DFT results

Calculations on a free pair of neutral vanadium and thallium atoms (minimum-energy electronic state among those found) with scalar-relativistic r2SCAN yield an energy of the next electron configuration found above the lowest (1.1 Å apart) of 0.04 eV, an energy of the next electron configuration found above the lowest (1.2 Å apart) of 0.30 eV, an energy of the next electron configuration found above the lowest (1.3 Å apart) of 0.21 eV, an energy of the next electron configuration found above the lowest (1.5 Å apart) of 0.17 eV, an energy of the next electron configuration found above the lowest (1.6 Å apart) of 0.13 eV and an energy of the next electron configuration found above the lowest (1.8 Å apart) of 0.45 eV. With scalar-relativistic r2SCAN, we obtain for a free pair of neutral vanadium and yttrium atoms (minimum-energy electronic state among those found) an energy of the next electron configuration found above the lowest (1.1 Å apart) of 0.04 eV, an energy of the next electron configuration found above the lowest (1.2 Å apart) of 0.38 eV, an energy of the next electron configuration found above the lowest (1.3 Å apart) of 0.59 eV, an energy of the next electron configuration found above the lowest (1.4 Å apart) of 0.56 eV, an energy of the next electron configuration found above the lowest (1.5 Å apart) of 0.55 eV and an energy of the next electron configuration found above the lowest (1.6 Å apart) of 0.56 eV. Calculations on a free pair of neutral xenon and iridium atoms (minimum-energy electronic state among those found) with scalar-relativistic r2SCAN yield an energy of the next electron configuration found above the lowest (0.4 Å apart) of 0.62 eV, an energy of the next electron configuration found above the lowest (0.5 Å apart) of 0.82 eV, an energy of the next electron configuration found above the lowest (0.6 Å apart) of 0.02 eV, an energy of the next electron configuration found above the lowest (0.7 Å apart) of 0.20 eV, an energy of the next electron configuration found above the lowest (0.8 Å apart) of 0.28 eV and an energy of the next electron configuration found above the lowest (0.9 Å apart) of 0.82 eV. Calculations on a free pair of neutral technetium and indium atoms (minimum-energy electronic state among those found) with scalar-relativistic r2SCAN yield an energy of the next electron configuration found above the lowest (0.9 Å apart) of 0.33 eV, an energy of the next electron configuration found above the lowest (1 Å apart) of 0.21 eV, an energy of the next electron configuration found above the lowest (1.1 Å apart) of 0.43 eV, an energy of the next electron configuration found above the lowest (1.2 Å apart) of 0.79 eV, an energy of the next electron configuration found above the lowest (1.4 Å apart) of 0.25 eV and an energy of the next electron configuration found above the lowest (1.5 Å apart) of 0.53 eV. Calculations on a free pair of neutral xenon and lead atoms (minimum-energy electronic state among those found) with scalar-relativistic r2SCAN yield an energy of the next electron configuration found above the lowest (0.4 Å apart) of 0.86 eV, an energy of the next electron configuration found above the lowest (0.6 Å apart) of 0.98 eV, an energy of the next electron configuration found above the lowest (0.7 Å apart) of 0.05 eV, an energy of the next electron configuration found above the lowest (0.8 Å apart) of 0.23 eV, an energy of the next electron configuration found above the lowest (0.9 Å apart) of 0.02 eV and an energy of the next electron configuration found above the lowest (1 Å apart) of 0.80 eV. Calculations on a free pair of neutral aluminum and rhodium atoms (minimum-energy electronic state among those found) with scalar-relativistic r2SCAN yield an energy of the next electron configuration found above the lowest (1.8 Å apart) of 0.37 eV and an energy of the next electron configuration found above the lowest (2 Å apart) of 0.01 eV. Calculations on a free pair of neutral cadmium and hafnium atoms (minimum-energy electronic state among those found) with scalar-relativistic r2SCAN yield an energy of the next electron configuration found above the lowest (1.6 Å apart) of 0.42 eV, an energy of the next electron configuration found above the lowest (1.8 Å apart) of 0.44 eV, an energy of the next electron configuration found above the lowest (2 Å apart) of 0.19 eV, an energy of the next electron configuration found above the lowest (2.2 Å apart) of 0.02 eV, an energy of the next electron configuration found above the lowest (2.4 Å apart) of 0.17 eV and an energy of the next electron configuration found above the lowest (2.6 Å apart) of 0.27 eV. Calculations on an isolated pair of neutral H and Ru atoms (lowest electronic state found) with scalar-relativistic r2SCAN yield an energy of the next electron configuration found above the lowest (0.25 Å apart) of 0.05 eV, an energy of the next electron configuration found above the lowest (0.3 Å apart) of 0.15 eV, an energy of the next electron configuration found above the lowest (0.35 Å apart) of 0.35 eV, an energy of the next electron configuration found above the lowest (0.4 Å apart) of 0.52 eV, an energy of the next electron configuration found above the lowest (0.45 Å apart) of 0.65 eV and an energy of the next electron configuration found above the lowest (0.5 Å apart) of 0.74 eV. With scalar-relativistic r2SCAN, we obtain for a free pair of neutral molybdenum and cesium atoms (minimum-energy electronic state among those found) an energy of the next electron configuration found above the lowest (1.2 Å apart) of 0.13 eV, an energy of the next electron configuration found above the lowest (1.3 Å apart) of 0.08 eV, an energy of the next electron configuration found above the lowest (1.4 Å apart) of 0.52 eV, an energy of the next electron configuration found above the lowest (1.5 Å apart) of 0.40 eV, an energy of the next electron configuration found above the lowest (1.6 Å apart) of 0.09 eV and an energy of the next electron configuration found above the lowest (1.8 Å apart) of 0.30 eV. Calculations on an isolated pair of neutral Ru and Hg atoms (lowest electronic state found) with scalar-relativistic r2SCAN yield an energy of the next electron configuration found above the lowest (1.6 Å apart) of 0.03 eV, an energy of the next electron configuration found above the lowest (1.8 Å apart) of 0.48 eV, an energy of the next electron configuration found above the lowest (2 Å apart) of 0.34 eV, an energy of the next electron configuration found above the lowest (2.2 Å apart) of 0.04 eV, an energy of the next electron configuration found above the lowest (2.4 Å apart) of 0.03 eV and an energy of the next electron configuration found above the lowest (2.6 Å apart) of 0.02 eV. Calculations on a free pair of neutral nickel and copper atoms (minimum-energy electronic state among those found) with scalar-relativistic r2SCAN yield an energy of the next electron configuration found above the lowest (1.3 Å apart) of 0.76 eV, an energy of the next electron configuration found above the lowest (1.4 Å apart) of 0.58 eV, an energy of the next electron configuration found above the lowest (1.5 Å apart) of 0.39 eV, an energy of the next electron configuration found above the lowest (1.6 Å apart) of 0.25 eV, an energy of the next electron configuration found above the lowest (1.8 Å apart) of 0.09 eV and an energy of the next electron configuration found above the lowest (2 Å apart) of 0.09 eV. Calculations on a free pair of neutral lithium and antimony atoms (minimum-energy electronic state among those found) with scalar-relativistic r2SCAN yield an energy of the next electron configuration found above the lowest (1.3 Å apart) of 0.96 eV, an energy of the next electron configuration found above the lowest (1.4 Å apart) of 0.50 eV, an energy of the next electron configuration found above the lowest (1.5 Å apart) of 0.01 eV, an energy of the next electron configuration found above the lowest (1.6 Å apart) of 0.45 eV, an energy of the next electron configuration found above the lowest (1.8 Å apart) of 0.34 eV and an energy of the next electron configuration found above the lowest (2 Å apart) of 0.12 eV. With scalar-relativistic r2SCAN, we obtain for a free pair of neutral rubidium and rhodium atoms (minimum-energy electronic state among those found) an energy of the next electron configuration found above the lowest (0.35 Å apart) of 0.75 eV, an energy of the next electron configuration found above the lowest (0.4 Å apart) of 0.76 eV, an energy of the next electron configuration found above the lowest (0.45 Å apart) of 0.84 eV, an energy of the next electron configuration found above the lowest (0.6 Å apart) of 0.37 eV, an energy of the next electron configuration found above the lowest (2 Å apart) of 0.66 eV and an energy of the next electron configuration found above the lowest (2.2 Å apart) of 0.01 eV. Calculations on a free pair of neutral nitrogen and osmium atoms (minimum-energy electronic state among those found) with scalar-relativistic r2SCAN yield an energy of the next electron configuration found above the lowest (0.2 Å apart) of 0.39 eV, an energy of the next electron configuration found above the lowest (0.25 Å apart) of 0.37 eV, an energy of the next electron configuration found above the lowest (0.3 Å apart) of 0.78 eV, an energy of the next electron configuration found above the lowest (0.45 Å apart) of 1 eV, an energy of the next electron configuration found above the lowest (0.5 Å apart) of 0.79 eV and an energy of the next electron configuration found above the lowest (0.6 Å apart) of 0.81 eV. With scalar-relativistic r2SCAN, we obtain for a free pair of neutral sodium and technetium atoms (minimum-energy electronic state among those found) an energy of the next electron configuration found above the lowest (2.2 Å apart) of 0.33 eV and an energy of the next electron configuration found above the lowest (2.4 Å apart) of 0.22 eV. Calculations on a free pair of neutral aluminum and vanadium atoms (minimum-energy electronic state among those found) with scalar-relativistic r2SCAN yield an energy of the next electron configuration found above the lowest (1.1 Å apart) of 0.34 eV, an energy of the next electron configuration found above the lowest (1.2 Å apart) of 0.03 eV, an energy of the next electron configuration found above the lowest (1.3 Å apart) of 0.28 eV, an energy of the next electron configuration found above the lowest (1.4 Å apart) of 0.47 eV, an energy of the next electron configuration found above the lowest (1.5 Å apart) of 0.36 eV and an energy of the next electron configuration found above the lowest (1.6 Å apart) of 0.13 eV. Calculations on a free pair of neutral argon and niobium atoms (minimum-energy electronic state among those found) with scalar-relativistic r2SCAN yield an energy of the next electron configuration found above the lowest (0.25 Å apart) of 0.23 eV, an energy of the next electron configuration found above the lowest (0.3 Å apart) of 0.26 eV, an energy of the next electron configuration found above the lowest (0.35 Å apart) of 0.88 eV, an energy of the next electron configuration found above the lowest (0.4 Å apart) of 0.30 eV, an energy of the next electron configuration found above the lowest (0.45 Å apart) of 0.30 eV and an energy of the next electron configuration found above the lowest (0.5 Å apart) of 0.12 eV. Calculations on a free pair of neutral copper and antimony atoms (minimum-energy electronic state among those found) with scalar-relativistic r2SCAN yield an energy of the next electron configuration found above the lowest (1.3 Å apart) of 0.22 eV and an energy of the next electron configuration found above the lowest (1.4 Å apart) of 0.72 eV. Calculations on a free pair of neutral titanium and palladium atoms (minimum-energy electronic state among those found) with scalar-relativistic r2SCAN yield an energy of the next electron configuration found above the lowest (0.45 Å apart) of 0.61 eV, an energy of the next electron configuration found above the lowest (0.5 Å apart) of 0.11 eV, an energy of the next electron configuration found above the lowest (0.6 Å apart) of 0.20 eV, an energy of the next electron configuration found above the lowest (0.7 Å apart) of 0.68 eV, an energy of the next electron configuration found above the lowest (0.9 Å apart) of 0.88 eV and an energy of the next electron configuration found above the lowest (1 Å apart) of 0.42 eV. Calculations on an isolated pair of neutral Mg and Pt atoms (lowest electronic state found) with scalar-relativistic r2SCAN yield an energy of the next electron configuration found above the lowest (1.3 Å apart) of 0.49 eV, an energy of the next electron configuration found above the lowest (1.4 Å apart) of 0.96 eV, an energy of the next electron configuration found above the lowest (2 Å apart) of 0.81 eV and an energy of the next electron configuration found above the lowest (2.2 Å apart) of 0.36 eV. With scalar-relativistic r2SCAN, we obtain for a free pair of neutral scandium and yttrium atoms (minimum-energy electronic state among those found) an energy of the next electron configuration found above the lowest (0.25 Å apart) of 0.03 eV, an energy of the next electron configuration found above the lowest (0.3 Å apart) of 0.41 eV, an energy of the next electron configuration found above the lowest (0.35 Å apart) of 0.40 eV, an energy of the next electron configuration found above the lowest (0.4 Å apart) of 0.30 eV, an energy of the next electron configuration found above the lowest (0.45 Å apart) of 0.40 eV and an energy of the next electron configuration found above the lowest (0.5 Å apart) of 0.80 eV. With scalar-relativistic r2SCAN, we obtain for a free pair of neutral lutetium and bismuth atoms (minimum-energy electronic state among those found) an energy of the next electron configuration found above the lowest (1.1 Å apart) of 0.30 eV, an energy of the next electron configuration found above the lowest (1.2 Å apart) of 0.47 eV, an energy of the next electron configuration found above the lowest (1.3 Å apart) of 0.87 eV, an energy of the next electron configuration found above the lowest (1.4 Å apart) of 0.23 eV, an energy of the next electron configuration found above the lowest (1.5 Å apart) of 0.28 eV and an energy of the next electron configuration found above the lowest (1.6 Å apart) of 0.70 eV. Calculations on an isolated neutral Hf–Hf atom pair (minimum-energy electronic state among those found) with scalar-relativistic r2SCAN yield an energy of the next electron configuration found above the lowest (1.2 Å apart) of 0.71 eV, an energy of the next electron configuration found above the lowest (1.3 Å apart) of 0.09 eV, an energy of the next electron configuration found above the lowest (1.4 Å apart) of 0.22 eV, an energy of the next electron configuration found above the lowest (1.5 Å apart) of 0.44 eV, an energy of the next electron configuration found above the lowest (1.6 Å apart) of 0.43 eV and an energy of the next electron configuration found above the lowest (1.8 Å apart) of 0.16 eV. With scalar-relativistic r2SCAN, we obtain for a free pair of neutral tin and mercury atoms (minimum-energy electronic state among those found) an energy of the next electron configuration found above the lowest (2.2 Å apart) of 0.96 eV, an energy of the next electron configuration found above the lowest (2.4 Å apart) of 0.99 eV and an energy of the next electron configuration found above the lowest (2.6 Å apart) of 0.78 eV. Calculations on a free pair of neutral gallium and rubidium atoms (minimum-energy electronic state among those found) with scalar-relativistic r2SCAN yield an energy of the next electron configuration found above the lowest (0.25 Å apart) of 0.58 eV, an energy of the next electron configuration found above the lowest (0.5 Å apart) of 0.35 eV, an energy of the next electron configuration found above the lowest (0.6 Å apart) of 0.41 eV, an energy of the next electron configuration found above the lowest (0.7 Å apart) of 0.81 eV, an energy of the next electron configuration found above the lowest (2.2 Å apart) of 0.98 eV and an energy of the next electron configuration found above the lowest (2.4 Å apart) of 0.64 eV. With scalar-relativistic r2SCAN, we obtain for a free pair of neutral helium and lutetium atoms (minimum-energy electronic state among those found) an energy of the next electron configuration found above the lowest (0.8 Å apart) of 0.95 eV, an energy of the next electron configuration found above the lowest (0.9 Å apart) of 0.92 eV, an energy of the next electron configuration found above the lowest (1 Å apart) of 0.91 eV, an energy of the next electron configuration found above the lowest (1.1 Å apart) of 0.92 eV, an energy of the next electron configuration found above the lowest (1.2 Å apart) of 0.89 eV and an energy of the next electron configuration found above the lowest (1.3 Å apart) of 0.79 eV. With scalar-relativistic r2SCAN, we obtain for a free pair of neutral beryllium and bromine atoms (minimum-energy electronic state among those found) an energy of the next electron configuration found above the lowest (0.2 Å apart) of 0.73 eV, an energy of the next electron configuration found above the lowest (0.25 Å apart) of 0.52 eV, an energy of the next electron configuration found above the lowest (0.3 Å apart) of 0.42 eV, an energy of the next electron configuration found above the lowest (0.35 Å apart) of 0.51 eV, an energy of the next electron configuration found above the lowest (0.4 Å apart) of 0.72 eV and an energy of the next electron configuration found above the lowest (0.45 Å apart) of 0.79 eV. With scalar-relativistic r2SCAN, we obtain for a free pair of neutral niobium and barium atoms (minimum-energy electronic state among those found) an energy of the next electron configuration found above the lowest (0.8 Å apart) of 0.70 eV, an energy of the next electron configuration found above the lowest (1.1 Å apart) of 0.17 eV, an energy of the next electron configuration found above the lowest (1.2 Å apart) of 0.22 eV, an energy of the next electron configuration found above the lowest (1.3 Å apart) of 0.46 eV, an energy of the next electron configuration found above the lowest (1.4 Å apart) of 0.43 eV and an energy of the next electron configuration found above the lowest (1.5 Å apart) of 0.02 eV. Calculations on an isolated pair of neutral Ar and Mo atoms (lowest electronic state found) with scalar-relativistic r2SCAN yield an energy of the next electron configuration found above the lowest (1.8 Å apart) of 0.46 eV, an energy of the next electron configuration found above the lowest (2 Å apart) of 0.21 eV and an energy of the next electron configuration found above the lowest (2.2 Å apart) of 0.74 eV. Calculations on an isolated pair of neutral H and Ga atoms (lowest electronic state found) with scalar-relativistic r2SCAN yield an energy of the next electron configuration found above the lowest (0.25 Å apart) of 0.55 eV, an energy of the next electron configuration found above the lowest (0.3 Å apart) of 0.61 eV, an energy of the next electron configuration found above the lowest (0.35 Å apart) of 0.66 eV, an energy of the next electron configuration found above the lowest (0.4 Å apart) of 0.71 eV, an energy of the next electron configuration found above the lowest (0.45 Å apart) of 0.63 eV and an energy of the next electron configuration found above the lowest (0.5 Å apart) of 0.51 eV. Calculations on an isolated pair of neutral N and V atoms (lowest electronic state found) with scalar-relativistic r2SCAN yield an energy of the next electron configuration found above the lowest (0.9 Å apart) of 0.46 eV, an energy of the next electron configuration found above the lowest (1 Å apart) of 0.85 eV, an energy of the next electron configuration found above the lowest (1.1 Å apart) of 0.28 eV, an energy of the next electron configuration found above the lowest (1.2 Å apart) of 0.33 eV, an energy of the next electron configuration found above the lowest (1.3 Å apart) of 0.60 eV and an energy of the next electron configuration found above the lowest (1.4 Å apart) of 0.40 eV. Calculations on an isolated pair of neutral Ir and Bi atoms (lowest electronic state found) with scalar-relativistic r2SCAN yield an energy of the next electron configuration found above the lowest (2.4 Å apart) of 0.04 eV.